DFT results

compound, symmetry, method, orientation-optimized shear piezoelectric coefficient [pC/N]
Sr3CaSb2O, Immm, a symmetry test for piezoelectricity, 0.0
bismuth oxyselenide, "I4/mmm, No. 139", a symmetry test for piezoelectricity, 0.0